First-principles data

Q: What does r²SCAN shifted to the HSE06 gap give for La₂Bi₄O₉ [C2, monoclinic]?
A: The refractive index at 589 nm normal to the bc plane is 2.39, the refractive index at 589 nm for light polarized along b is 2.45 and the index of refraction along c at a wavelength of 589 nm is 2.49.

Task: estimate the r²SCAN+rVV10 shifted to the HSE06 gap result for Br₂F₅ [P1̄, triclinic].
Answer: principal refractive index at 589 nm (50° from a) 1.66, index of refraction at 589 nm along a principal axis tilted 35° from b 2.04 and principal refractive index at 589 nm (48° from a) 2.89